scandium zinc silicide (ScZnSi) (space group P-6m2) by r2SCAN -> bulk modulus 97 GPa
intermetallic CrCoCuPb (space group F-43m) by MACE-MPA-0 (machine-learned potential) -> bulk modulus 107 GPa
CsCl-type RuTi by optB88-vdW -> bulk modulus 219 GPa
W2SnHfN4O4 (space group Cm) by PET-OMat-S (machine-learned potential) -> bulk modulus 190 GPa